First-principles data

tetragonal KSrMg2Sn2 in P4/nmm, tetragonal | r²SCAN+rVV10 | net magnetic moment μ 0.0 μ_B/atom
rhombohedral MnFe3Co2Si2 in R3m, rhombohedral | DFT-r2SCAN | net magnetic moment μ 1.1 μ_B/atom
orthorhombic La2Ti3O9 in Imma, orthorhombic | DFT-r2SCAN | net magnetic moment μ 0.0 μ_B/atom
trigonal Hg2Ti4N3 in P-3m1, trigonal | DFT-r2SCAN | net magnetic moment μ 0.0 μ_B/atom
hexagonal Sc7Sn2N6 in P63/mmc, hexagonal | r²SCAN+rVV10 | net magnetic moment μ 0.0 μ_B/atom
ScVGa4 in I-4m2 | DFT-r2SCAN | net magnetic moment μ 0.0 μ_B/atom
tetragonal Sr3Zn4As2O4 in I4/mmm, tetragonal | DFT-HSE06 | net magnetic moment μ 0.0 μ_B/atom
hexagonal La2O3 in P-3m1 | DFT-HSE06 | net magnetic moment μ 0.0 μ_B/atom
tetragonal Sr4Bi2O in I4mm, tetragonal | r²SCAN+rVV10 | net magnetic moment μ 0.0 μ_B/atom
NaSb2F9 in P3c1 | r²SCAN+rVV10 | net magnetic moment μ 0.0 μ_B/atom
triclinic Sn12Ge11TeO48 in P1, triclinic | B3LYP | net magnetic moment μ 0.0 μ_B/atom
Hf3Os2Sn2 in I4/mmm | DFT-r2SCAN | net magnetic moment μ 0.0 μ_B/atom
orthorhombic LiAl6Sb6Br in Pmn21, orthorhombic | r²SCAN+rVV10 | net magnetic moment μ 0.0 μ_B/atom
tetragonal Al2GeTe in I-42d, tetragonal | r²SCAN+rVV10 | net magnetic moment μ 0.0 μ_B/atom
tetragonal Bi2ZnO4 in P42/mbc, tetragonal | r²SCAN+rVV10 | net magnetic moment μ 0.0 μ_B/atom
Ta3Se4 in P63/m | DFT-r2SCAN | net magnetic moment μ 0.0 μ_B/atom